DFT results

compound	system	functional	remark	Ta 4f7/2 binding energy shift relative to the substrate peak [eV]
bare, distorted (100) surface of cubic TaN	surface Ta atom (bonded to 5 N, and to Cl and Zr of the adsorbate; 0.5 Å below the adsorbate-free surface's top heavy atom; one of 2 alike) beside intact adsorbed ZrCl4, coverage 0.65 per nm²	RPBE ΔSCF on r2SCAN+rVV10 geometries	its lab check passed, but had no case like this; the thin slab distorts; the surface is metastable, as it has a lower form; the slab is probably too thin, so it may be 0.4 eV off	-0.20